DFT results

| Crystal | Space group | System | Method | Density of states within about 0.4 eV of the Fermi level [states/eV per atom] |
|---|---|---|---|---|
| Li9Al4 | P-1 | Hg substituting for Al (site 1 of 2), 1 in 8 | PBE+D3 | 0.282 |